Formula & Symmetry & Theory & Result \\
\hline
ZrCuLaN$_{2}$ & #11 & r2SCAN & density 7.42 g cm⁻³; ΔE vs. competing phases 45 meV per atom; cohesive energy 5.98 eV atom⁻¹; D(E$_{F}$) 0.25 per eV per atom \\
W$_{5}$Ge$_{3}$ & #140 & r2SCAN & density 15.62 g cm⁻³; cohesive energy 6.21 eV atom⁻¹; D(E$_{F}$) 0.50 per eV per atom \\
GaP$_{3}$N$_{6}$ & #33 & r²SCAN+rVV10 & density 3.72 g cm⁻³; ΔE vs. competing phases -68 meV per atom; cohesive energy 4.83 eV atom⁻¹ \\
KGd2Cl4 & C2/m & r2SCAN & density 4.35 g cm⁻³; ΔE vs. competing phases 16 meV per atom; cohesive energy 4.18 eV atom⁻¹ \\
Sn$_{2}$PdNb$_{2}$ & #57 & PBEsol & density 9.19 g cm⁻³; D(E$_{F}$) 0.55 per eV per atom \\
CuNi2PtO5 & C2/m & r²SCAN+U & density 8.02 g cm⁻³; ΔE vs. competing phases 70 meV per atom; D(E$_{F}$) 0.19 per eV per atom \\
Fe$_{4}$SrC$_{3}$ & #123 & r2SCAN & density 6.08 g cm⁻³; ΔE vs. competing phases 275 meV per atom; cohesive energy 5.20 eV atom⁻¹; D(E$_{F}$) 0.29 per eV per atom \\
Nb$_{2}$Sr & #63 & r2SCAN & density 4.88 g cm⁻³; ΔE vs. competing phases 53 meV per atom; cohesive energy 4.83 eV atom⁻¹; D(E$_{F}$) 1.01 per eV per atom \\
Sr$_{4}$O$_{6}$S$_{2}$ & #21 & r2SCAN & density 3.68 g cm⁻³; ΔE vs. competing phases 252 meV per atom; cohesive energy 4.87 eV atom⁻¹ \\
Nb12Mn3Fe & Fm-3 & PBEsol & density 8.71 g cm⁻³; ΔE vs. competing phases 82 meV per atom; D(E$_{F}$) 0.89 per eV per atom \\
RuFe$_{3}$Lu$_{2}$ & #194 & r2SCAN & density 10.60 g cm⁻³; ΔE vs. competing phases 44 meV per atom; cohesive energy 5.01 eV atom⁻¹; D(E$_{F}$) 0.71 per eV per atom \\
Au5VO4 & C2/c & r²SCAN+U & density 11.19 g cm⁻³; ΔE vs. competing phases 58 meV per atom; D(E$_{F}$) 0.17 per eV per atom \\
Zr$_{7}$B$_{8}$N$_{3}$ & #166 & r2SCAN & density 6.50 g cm⁻³; ΔE vs. competing phases 5 meV per atom; cohesive energy 7.12 eV atom⁻¹; D(E$_{F}$) 0.13 per eV per atom \\
ReYNSeF$_{2}$ & #2 & r²SCAN+rVV10 & density 6.82 g cm⁻³; ΔE vs. competing phases 89 meV per atom; cohesive energy 5.92 eV atom⁻¹ \\
Hf3Se2S & P4/mmm & r2SCAN & density 8.89 g cm⁻³; ΔE vs. competing phases 494 meV per atom; cohesive energy 5.47 eV atom⁻¹; D(E$_{F}$) 0.56 per eV per atom \\
GeV$_{2}$S$_{4}$ & #227 & r2SCAN & density 3.88 g cm⁻³; ΔE vs. competing phases 54 meV per atom; cohesive energy 4.51 eV atom⁻¹ \\
NbLi$_{2}$O$_{3}$ & #167 & r2SCAN & density 4.65 g cm⁻³; ΔE vs. competing phases 181 meV per atom; cohesive energy 5.46 eV atom⁻¹; D(E$_{F}$) 0.15 per eV per atom \\
Sc$_{2}$O$_{2}$Se & #164 & r²SCAN+rVV10 & density 4.70 g cm⁻³; ΔE vs. competing phases 11 meV per atom; cohesive energy 6.64 eV atom⁻¹ \\
GaCoBaN$_{2}$ & #1 & r2SCAN & density 5.71 g cm⁻³; ΔE vs. competing phases 84 meV per atom; cohesive energy 4.35 eV atom⁻¹; D(E$_{F}$) 0.06 per eV per atom \\
Tc4Os3Al & Pm & r2SCAN & density 14.52 g cm⁻³; ΔE vs. competing phases 65 meV per atom; cohesive energy 6.79 eV atom⁻¹; D(E$_{F}$) 0.66 per eV per atom \\
Pd$_{5}$VS & #123 & r2SCAN & density 9.60 g cm⁻³; ΔE vs. competing phases 121 meV per atom; cohesive energy 4.28 eV atom⁻¹; D(E$_{F}$) 0.47 per eV per atom \\
PaNiAg4 & P4/nmm & r2SCAN & density 11.26 g cm⁻³; ΔE vs. competing phases 119 meV per atom; cohesive energy 3.74 eV atom⁻¹; D(E$_{F}$) 0.51 per eV per atom \\
MgMoTeO$_{6}$ (magnesium telluromolybdate) & #18 & r²SCAN+rVV10 & density 4.91 g cm⁻³; ΔE vs. competing phases 11 meV per atom; cohesive energy 5.10 eV atom⁻¹ \\
Nb$_{2}$SeS$_{2}$ & #11 & r²SCAN+rVV10 & density 5.89 g cm⁻³; ΔE vs. competing phases 73 meV per atom; cohesive energy 5.66 eV atom⁻¹; D(E$_{F}$) 0.43 per eV per atom \\